Computed values

CuAu2Zn6 in Immm by r2SCAN meta-GGA → resistivity times mean free path along worst axis 11.0 ×10⁻¹⁶ Ω m²
ZrSi2 in Pnma by r2SCAN meta-GGA → resistivity times mean free path along worst axis 55.3 ×10⁻¹⁶ Ω m²